Computed values

formula, symmetry, case, theory, remark, electron work function [eV]
calcium lanthanum cobalt phosphide CaLaCo4P4, P4/mmm, "(101) surface, slab thickness = 3.5 Å", vdW-DF-C09, -, 4.44
platinum iron oxide PtFeO2, -, "thin (11-20)-oriented layer, ~8 Å thick, indexed on the ordered crystal's axes, outermost Fe replaced by Co", DFT-PBEsol, -, 4.75
yttrium manganese aluminum germanide Y3MnAl3Ge2, P-62m, "(10-10) surface, slab thickness = 6.0 Å", HISS, not the ground state, 3.03
intermetallic CaZn3Ga, I4mm, "(100) surface, slab thickness = 4.2 Å", DFT-PBEsol, -, 3.70
intermetallic CoPt5, -, "thin (110)-oriented layer, approximately 8 Å thick, {100} in cubic notation, with nickel replacing the outermost cobalt", DFT-r2SCAN, -, 5.49
NiZrP2, P4/nmm, "(100) surface, 7.2 Å film", AM05, -, 4.26
SrAu2Ga, P63/mmc, "(10-10) surface, 11.7 Å film", DFT-PBEsol, -, 3.46
intermetallic Ir3Rh3Pt, R-3, "(0001) surface, slab thickness = 8.8 Å", DFT-HSE06, -, 5.34
intermetallic Ta2PtPd4, C2/m, "(100) surface, slab thickness = 4.4 Å", r²SCAN+rVV10+SOC, -, 4.53
intermetallic Ti4VGa5, P4/mmm, "(110) surface, slab thickness = 7.7 Å", SG4, -, 4.00
intermetallic Zr3FeCu, C2/m, "(100) surface, slab thickness = 15.7 Å", HSE03, -, 2.82
calcium palladium gallium germanide Ca3Pd2Ga3Ge, P-62m, "(10-10) surface, slab thickness = 6.3 Å", DFT (LDA), -, 2.50
SnCoGe, F-43m, "(110) surface, 14.5 Å film", r²SCAN+rVV10, -, 4.68
TiSi2-type RuAl2, -, "(001) surface, slab thickness = 11.0 Å", DFT-r2SCAN, -, 4.53
VSb3Se8, R-3m, "two-dimensional structure, 1 layer thick", DFT (LDA), -, 5.52
Ge2Te2S, Cmc2_1, "(100) surface, slab thickness = 3.8 Å", DFT-PBEsol, -, 5.00